{"formula": "NaLiThS₃", "sg": "P2₁/m, no. 11", "xc": "r²SCAN", "effective mass of electrons along the crystallographic b axis [m_0]": 0.78, "conduction-band effective mass along the [101̄] axis [m_0]": 0.81, "effective mass mn* for electrons 19° away from [101] [m_0]": 3.7}
{"formula": "V₃O₅F", "sg": "Pm, no. 6", "xc": "r²SCAN+U", "me* along a [m_0]": 1.1, "effective mass of electrons along the crystallographic b axis [m_0]": 3.0, "effective mass of electrons along the ab-plane normal [m_0]": 16}
{"formula": "K₄Ac₃PuO₈", "sg": "R3̄m, no. 166", "xc": "r²SCAN", "electron mass m* in the basal (ab) plane [m_0]": 3.9, "electron effective mass along [001] [m_0]": 5.8}
{"formula": "Na₃LiI₄", "sg": "Cmmm, no. 65", "xc": "r²SCAN+rVV10", "me* along a [m_0]": 0.29, "effective mass of electrons along the crystallographic b axis [m_0]": 0.30, "electron effective mass along [001] [m_0]": 0.30}
{"formula": "K2YPuTe4", "sg": "P2/m", "xc": "r²SCAN+rVV10", "effective mass mn* for electrons 19° away from [101] [m_0]": 15, "effective mass of electrons along the crystallographic b axis [m_0]": 21}
{"formula": "Ga(OH)₃", "sg": "R3̄, no. 148", "xc": "r²SCAN", "electron mass m* in the basal (ab) plane [m_0]": 0.39, "electron effective mass along [001] [m_0]": 0.38}
{"formula": "KLiTiN₂", "sg": "C2/m, no. 12", "xc": "r²SCAN", "electron mass 9° off the c-axis [m_0]": 0.87, "conduction-band effective mass 9° off the bc-plane normal [m_0]": 2.0, "effective mass of electrons along the crystallographic b axis [m_0]": 2.2}
{"formula": "Ca3(PO4)2", "sg": "R-3m", "xc": "r²SCAN", "electron mass m* in the basal (ab) plane [m_0]": 1.9, "electron effective mass along [001] [m_0]": 1.4}